Computed values

a 5-layer stack of MoSe2 in AbA BcB CaC AbA CaC stacking, sites lettered from the bottom, anions in capitals | r2SCAN+rVV10 | spacing between the facing atomic planes of layers 1 and 2 (from the bottom) 3.251 Å | spacing between the facing atomic planes of layers 2 and 3 (from the bottom) 3.244 Å | spacing between the facing atomic planes of layers 3 and 4 (from the bottom) 3.244 Å | spacing between the facing atomic planes of layers 4 and 5 (from the bottom) 3.251 Å
amorphous In-Ga-O with In:Ga = 1:1, O atom (bonded to 2 In and 1 Ga; 3.67 Å from the defect) at interstitial H (charge -1; as a hydroxyl; nearest metals Ga at 2.4 Å, In at 2.7 Å, In at 2.8 Å, Ga at 3.0 Å and Ga at 3.1 Å) | DFT (r2SCAN) (remark: not checked against measurements; a learned potential made the glass; it may ionize in a larger cell; metals trap two of the electrons, and in HSE06 such forms are almost never as stable as charge +1; without the cell's charged background, about 0.2 eV higher per unit of positive charge; with the core hole its sign may differ) | initial-state O 1s binding-energy shift (relative to its element's mean in the defect-free film) -0.05 eV | initial-state O 1s binding-energy shift (relative to the same atom without the defect) 0.23 eV
monoclinic ZrO2 (space group P21/c), Sr on Zr's site next to a vacancy of O, charge -2, on the O site with 3 Zr at 2.05 to 2.16 Å, atom: O with 2 Zr at 1.96 to 2.06 Å and 1 Sr at 2.30 Å, 2.3 Å from the defect | PBEsol ΔSCF on r2SCAN geometries (remark: such values missed their lab check) | core-level O 1s binding-energy shift (relative to the same site in the perfect crystal) -0.86 eV | core-level O 1s binding-energy shift (relative to the mean over O's sites in the perfect crystal) -1.08 eV
amorphous In-Ga-Zn oxide (In:Ga:Zn = 2:1:3), O atom (neighbours Ga at 1.89 Å (which has 4 O), In at 2.16 Å (4 O), In at 2.19 Å (5 O), In at 2.44 Å (5 O); 2.53 Å from the defect) at an O vacancy holding one H (charge +1; as H on metal; the missing O was bonded to 3 In; nearest metals In at 2.1 Å, In at 2.2 Å, In at 2.6 Å, Ga at 2.7 Å and Ga at 3.2 Å) | HSE06 on r2SCAN geometries (remark: such values missed their lab check; a learned potential made the glass) | quadrupole coupling C_Q of ¹⁷O 3.21 MHz | field-gradient asymmetry η 0.58
amorphous InGaZnO4 quenched at 3 K/ps, O atom (bonded to 1 In, 1 Ga and 1 Zn; 3.75 Å from the defect) at interstitial H (charge +1; as a hydroxyl; nearest metals Zn at 2.3 Å, Zn at 2.4 Å, Zn at 2.5 Å, Ga at 2.6 Å and In at 2.9 Å) | LAK on r2SCAN geometries (remark: such values missed their lab check; a learned potential made the glass; includes a lasting rearrangement of the glass) | quadrupole coupling C_Q of ¹⁷O 4.75 MHz
amorphous multicomponent oxide with In, Ga and Zn cations in a mole ratio of 1:1:2, O atom (bonded to 4 Zn; 2.79 Å from the defect) at an O vacancy with one H 3.1 Å away (charge -1; as H on metal; the missing O was bonded to 1 In, 1 Ga and 2 Zn; the metals nearest to the vacant site are In at 1.7 Å, In at 2.1 Å, Zn at 2.2 Å, Ga at 2.7 Å and Zn at 3.2 Å) | LAK on r2SCAN geometries (remark: such values missed their lab check; a learned potential made the glass; metals trap two of the electrons, and in HSE06 such forms are almost never as stable as charge +1; includes a lasting rearrangement of the glass) | quadrupole coupling C_Q of ¹⁷O -1.27 MHz
product complex of the gas-phase abstraction Ir(acac)(CO)2 + O → Ir(CH3C(O)CHC(CH2)O)(CO)2 + OH, triplet; acac: acetylacetonate | ωB97X-D3(BJ) | entropy at 298 K and 1 bar relative to the separated reactants -108.7 J/(mol K) | Ir-O distance (additional bond between the two reactants) 2.10 Å | Ir-O Mayer bond order (additional bond between the two reactants) 0.71 | total Hirshfeld charge on the first reactant's atoms 0.40 e | net spin population on the first reactant's atoms 1.74
orthorhombic hafnium dioxide (space group Pca21), O_i–Si_Hf, charge +2, at a 3-fold site of O, C1 symmetry, local vibrational mode: the 2nd highest of 4 | RPBE at r2SCAN's lattice (remark: its lab check passed, but had no case like this) | harmonic wavenumber 868 cm-1
CH2CHCH2O adsorbed on Ni(111) | RPBE//rev-vdW-DF2 (remark: the same calculation in rev-vdW-DF2 missed its lab check) | formation energy (against CH4(g), H2O(g) and H2(g)) 4.35 eV
amorphous GeSe2, reaction Ge-Se + HCl → Ge-Cl + H-Se of one molecule with one Ge-Se bond, at one 2.44 Å bond picked for a low transition state, with the attacked Ge bonded to 2 Se, and the leaving Se to 2 Ge at an angle of 94° to the bond | r2SCAN on r2SCAN+rVV10 geometries (remark: barely checked against measurements; a learned potential made the glass; probably about 0.2 eV too low, to judge by coupled cluster on molecules; the attacked bond doesn't fully break) | transition-state energy (relative to the free gas and the empty glass) 0.62 eV | activation barrier (from the molecule's lowest state beside the bond) 0.52 eV
w-aluminium nitride, P_Al center, net spin moment: 0 μB for charge 0, 1 μB for charge -1 | DFT (r2SCAN) (remark: one charge is never the lowest (negative U); such barriers missed their lab check, and real ones can be far lower) | classical capture barrier from the configuration-coordinate curves (electron capture at charge 0) 0.23 eV
bare Ge(100) p(2×2) surface with tilted dimers, Cl atom (bonded to Ge of the surface) of the adsorbed product of the step TiCl4 → TiCl3* + Cl*, 0.78 nm⁻² coverage | r2SCAN ΔSCF on r2SCAN+rVV10 geometries (remark: its lab check passed, but had no case like this; the product may have lower forms) | core-level Cl 2p3/2 binding energy (from the vacuum level of the adsorbate-free surface, calibrated to one measured line) 202.99 eV